Simulation summary

At the ωB97M-V/SMD//B3LYP-D4 level, the aqueous cleavage of the Si-C bond of Si(OH)3-C2H5 (a cluster model of a low-k film, as made or after a plasma) by HF2⁻ (3 further explicit waters, etchant at 1 mol/L, associative path) (remark: this method missed its lab check) shows an electronic energy of the reactant complex relative to the separated reactants of -62.7 kJ/mol, an electronic energy of the first transition state relative to the separated reactants (Si-F forms) of 1.5 kJ/mol, an electronic energy of the intermediate relative to the separated reactants (adduct) of -22.2 kJ/mol, an electronic energy of the second transition state relative to the separated reactants (Si-C breaks and H transfer) of 93.5 kJ/mol and an electronic energy of the product complex relative to the separated reactants of -159.2 kJ/mol. At the ωB97M-V/SMD//B3LYP-D4 level, the cleavage of the Si–H bond in the silicon cluster model Si(SiH<sub>3</sub>)<sub>3</sub>–H by HF in aqueous solution (no added explicit water, 1 mol L⁻¹ etchant, direct reaction path bypassing any adduct) (remark: this method missed its lab check) shows an electronic energy of the reactant complex relative to the separated reactants of -8.3 kJ/mol, an electronic energy of the transition state relative to the separated reactants (Si-F forms, Si-H breaks and H transfer) of 147.0 kJ/mol and an electronic energy of the product complex relative to the separated reactants of -65.2 kJ/mol. According to ωB97M-V/SMD//B3LYP-D4, the reaction of neutral HF with Si(OH)<sub>3</sub>-CF<sub>3</sub> in water that breaks the Si-C bond (cluster model of an as-made or post-plasma low-k film) (plus 3 explicit H2O, etchant conc. 1 M, proceeding associatively) (remark: this method missed its lab check) has an electronic energy of the reactant complex relative to the separated reactants of -43.1 kJ/mol, an electronic energy of the first transition state relative to the separated reactants (Si-F forms and 2 H transfers) of -25.2 kJ/mol, an electronic energy of the intermediate relative to the separated reactants (adduct) of -70.2 kJ/mol, an electronic energy of the second transition state relative to the separated reactants (Si-C breaks and 3 H transfers) of 16.9 kJ/mol and an electronic energy of the product complex relative to the separated reactants of -182.6 kJ/mol. According to ωB97M-V/SMD//B3LYP-D4, the aqueous cleavage of the Si-C bond of SiH-CH2 at a corner of the cage Si4(CH2)6, whose other corners bear H (a cluster model of SiC) by water (3 further explicit waters, in pure water, associative path) (remark: this method missed its lab check) has an electronic energy of the reactant complex relative to the separated reactants of -22.4 kJ/mol, an electronic energy of the first transition state relative to the separated reactants (Si-O forms and 2 H transfers) of 139.1 kJ/mol, an electronic energy of the intermediate relative to the separated reactants (adduct) of 138.4 kJ/mol, an electronic energy of the second transition state relative to the separated reactants (Si-C breaks and H transfer) of 180.5 kJ/mol and an electronic energy of the product complex relative to the separated reactants of -91.4 kJ/mol. At the ωB97M-V/SMD//B3LYP-D4 level, the aqueous cleavage of the Si-O bond of Si(OH)F2-OH by F⁻ with NH4⁺ (associative mechanism, 3 additional explicit waters, preformed etchant complex at 1 mol/L) (remark: this method missed its lab check) shows an electronic energy of the reactant complex relative to the separated reactants of -59.8 kJ/mol, an electronic energy of the first transition state relative to the separated reactants (Si-F forms) of -47.1 kJ/mol, an electronic energy of the first intermediate relative to the separated reactants (adduct) of -88.0 kJ/mol, an electronic energy of the second transition state relative to the separated reactants (2 H transfers) of -19.6 kJ/mol, an electronic energy of the second intermediate relative to the separated reactants (adduct) of -29.4 kJ/mol and an electronic energy of the third transition state relative to the separated reactants (Si-O breaks and H transfer) of -17.0 kJ/mol. At the ωB97M-V/SMD//B3LYP-D4 level, the cleavage of the Ge–H bond in the GeH(SiH<sub>3</sub>)<sub>2</sub>–H cluster model of SiGe by NH<sub>2</sub>O⁻ in aqueous solution (3 more waters included explicitly, 1 mol dm⁻³ etchant, proceeds directly with no adduct) (remark: this method missed its lab check) shows an electronic energy of the reactant complex relative to the separated reactants of -26.5 kJ/mol, an electronic energy of the transition state relative to the separated reactants (Ge-O forms, Ge-H breaks and 2 H transfers) of 79.0 kJ/mol and an electronic energy of the product complex relative to the separated reactants of -8.5 kJ/mol. At the ωB97M-V/SMD//B3LYP-D4 level, the breaking of the Si-O bond in Si(OH)<sub>3</sub>-OB(OH)<sub>3</sub>⁻ (a model cluster for borosilicate glass) by H<sub>2</sub>PO<sub>4</sub>⁻ in aqueous solution (plus 3 explicit H2O, etchant conc. 1 M, proceeding associatively) (remark: this method missed its lab check; continuum solvation is poor at so high a charge) shows an electronic energy of the reactant complex relative to the separated reactants of -77.1 kJ/mol, an electronic energy of the first transition state relative to the separated reactants (Si-O forms and H transfer) of -23.7 kJ/mol, an electronic energy of the intermediate relative to the separated reactants (adduct) of -44.0 kJ/mol, an electronic energy of the second transition state relative to the separated reactants (Si-O breaks) of -39.5 kJ/mol and an electronic energy of the product complex relative to the separated reactants of -63.7 kJ/mol. According to ωB97M-V/SMD//B3LYP-D4, the aqueous cleavage of the Si-B bond of SiF3-BH3⁻ (a cluster model of boron-doped silicon) by water (3 further explicit waters, in pure water, associative path) (remark: this method missed its lab check) has an electronic energy of the reactant complex relative to the separated reactants of -19.8 kJ/mol, an electronic energy of the first transition state relative to the separated reactants (Si-O forms and 2 H transfers) of 71.5 kJ/mol, an electronic energy of the first intermediate relative to the separated reactants (adduct) of 43.7 kJ/mol, an electronic energy of the second transition state relative to the separated reactants (H transfer) of 90.4 kJ/mol, an electronic energy of the second intermediate relative to the separated reactants (adduct) of -51.6 kJ/mol and an electronic energy of the third transition state relative to the separated reactants (Si-B breaks) of -26.3 kJ/mol. At the ωB97M-V/SMD//B3LYP-D4 level, the aqueous oxidation of Si(OH)<sub>2</sub>F-CH<sub>3</sub> (low-k organosilicate cluster model) at its Si-C bond by peracetic acid (PAA) (multistep oxidation in 1 M etchant with 3 extra explicit solvent waters) (remark: this method missed its lab check) shows an electronic energy of the reactant complex relative to the separated reactants of -46.4 kJ/mol, an electronic energy of the first transition state relative to the separated reactants (Si-O forms and H transfer) of 7.3 kJ/mol, an electronic energy of the intermediate relative to the separated reactants (adduct) of -4.5 kJ/mol and an electronic energy of the product complex relative to the separated reactants of -387.6 kJ/mol. At the ωB97M-V/SMD//B3LYP-D4 level, the aqueous cleavage of the W-O bond of WO2(OH)-OWO2OH (a cluster model of WO3) by NH2OH (by its O) (3 further explicit waters, etchant at 1 mol/L, a path on which the metal first binds the new group) (remark: this method missed its lab check; includes the metal's uptake of water; the metal may hold too few waters; forms with a further bridge, which can be much lower, were left out) shows an electronic energy of the reactant complex relative to the separated reactants of -142.3 kJ/mol, an electronic energy of the intermediate relative to the separated reactants (with the bond whole and a new group other than water on the metal) of -154.1 kJ/mol, an electronic energy of the second transition state relative to the separated reactants (W-O breaks) of -109.9 kJ/mol and an electronic energy of the product complex relative to the separated reactants of -109.8 kJ/mol. According to ωB97M-V/SMD//B3LYP-D4, the aqueous cleavage of the Sn-N bond of SnF3-NHSn(OH)3 (a cluster model of the oxidised surface of a nitride of Sn) by H2O2 (keeping its O-O bond) (3 further explicit waters, etchant at 1 mol/L, a path on which the metal first binds the new group) (remark: this method missed its lab check; includes the metal's uptake of water; the metal may hold too few waters; forms with a further bridge, which can be much lower, were left out) has an electronic energy of the reactant complex relative to the separated reactants of -255.8 kJ/mol, an electronic energy of the first transition state relative to the separated reactants (Sn-O forms) of -219.0 kJ/mol, an electronic energy of the first intermediate relative to the separated reactants (with the bond whole and a new group other than water on the metal) of -244.5 kJ/mol, an electronic energy of the second transition state relative to the separated reactants (H transfer) of -229.4 kJ/mol, an electronic energy of the second intermediate relative to the separated reactants (with the bond whole and a new group other than water on the metal) of -253.6 kJ/mol and an electronic energy of the third transition state relative to the separated reactants (Sn-N breaks) of -167.4 kJ/mol.